According to optB86b-vdW, tetragonal AcInTeSe (space group I-4m2) has a ρ_calc of 6.44 g/cc.
According to r²SCAN, tetragonal intermetallic VRh (space group I41/amd) has a ρ_calc of 9.43 g/cc, an E_compound − E_competing phases of 105 meV atom⁻¹, a cohesive energy (E_coh) of 5.39 eV per atom and a density of states at the Fermi level of 0.80 per eV per atom.
According to r²SCAN, orthorhombic SiB2O5 (space group Ama2) has a ρ_calc of 1.84 g/cc, an E_compound − E_competing phases of 37 meV atom⁻¹ and a cohesive energy (E_coh) of 6.59 eV per atom.
At the r²SCAN level, trigonal Ca5Cu4S7 (calcium copper sulfide) (space group P-3m1) shows a ρ_calc of 3.62 g/cc, an E_compound − E_competing phases of 28 meV atom⁻¹ and a cohesive energy (E_coh) of 4.51 eV per atom.
At the r²SCAN level, orthorhombic AuGe2O3(BO3) (space group Pnna) shows a ρ_calc of 4.68 g/cc, an E_compound − E_competing phases of 122 meV atom⁻¹ and a cohesive energy (E_coh) of 5.06 eV per atom.
At the r²SCAN level, trigonal CuCr4VS8 (copper chromium vanadium sulfide) (space group P3m1) shows a ρ_calc of 3.99 g/cc, an E_compound − E_competing phases of 48 meV atom⁻¹ and a cohesive energy (E_coh) of 4.27 eV per atom.
According to r²SCAN, SrGa2 (space group P6/mmm) has a ρ_calc of 4.90 g/cc, an E_compound − E_competing phases of -55 meV atom⁻¹, a cohesive energy (E_coh) of 3.09 eV per atom and a density of states at the Fermi level of 0.38 per eV per atom.
According to r2SCAN+rVV10, tetragonal Hg4PoTe3 (space group I-42m) has a ρ_calc of 8.14 g/cc, an E_compound − E_competing phases of 8 meV atom⁻¹, a cohesive energy (E_coh) of 1.74 eV per atom and a density of states at the Fermi level of 0.01 per eV per atom.
According to r2SCAN+rVV10, Ni2Sb2Te5 (space group P3m1) has a ρ_calc of 7.25 g/cc, an E_compound − E_competing phases of 51 meV atom⁻¹, a cohesive energy (E_coh) of 3.26 eV per atom and a density of states at the Fermi level of 0.38 per eV per atom.
At the r2SCAN+rVV10 level, AgGa4P3Se2 (space group P-4m2) shows a ρ_calc of 4.86 g/cc, an E_compound − E_competing phases of 15 meV atom⁻¹ and a cohesive energy (E_coh) of 3.63 eV per atom.
According to r²SCAN, monoclinic BiRuSiO5 (space group C2/c) has a ρ_calc of 7.25 g/cc, an E_compound − E_competing phases of 124 meV atom⁻¹ and a cohesive energy (E_coh) of 5.22 eV per atom.
According to r²SCAN, monoclinic Pd2AuGaO5 (palladium gold gallium oxide) (space group C2/m) has a ρ_calc of 8.40 g/cc, an E_compound − E_competing phases of 42 meV atom⁻¹, a cohesive energy (E_coh) of 4.04 eV per atom and a density of states at the Fermi level of 0.12 per eV per atom.
According to r²SCAN, tetragonal HoCr2Si2 (holmium chromium silicide) (space group I4/mmm) has a ρ_calc of 6.46 g/cc and a density of states at the Fermi level of 0.422 per eV per atom.
According to r²SCAN, TaN (space group P-6m2) has a ρ_calc of 15.07 g/cc, an E_compound − E_competing phases of 35 meV atom⁻¹, a cohesive energy (E_coh) of 7.70 eV per atom and a density of states at the Fermi level of 0.05 per eV per atom. Experimentally, TaN (hexagonal) has a density of 14.36 g/cm³ (X-ray density). Experimentally, TaN (hexagonal, P-62m) has a cohesive energy of 7.8 eV per atom (atomization enthalpy at 298 K, thermochemical cycle).
According to r²SCAN, triclinic SrYGaTe4 (strontium yttrium gallium telluride) (space group P-1) has a ρ_calc of 4.89 g/cc, an E_compound − E_competing phases of 71 meV atom⁻¹ and a cohesive energy (E_coh) of 3.82 eV per atom.
According to r2SCAN+rVV10, monoclinic InMoO4(O2) (space group P21/m) has a ρ_calc of 3.93 g/cc, an E_compound − E_competing phases of 143 meV atom⁻¹ and a cohesive energy (E_coh) of 4.73 eV per atom.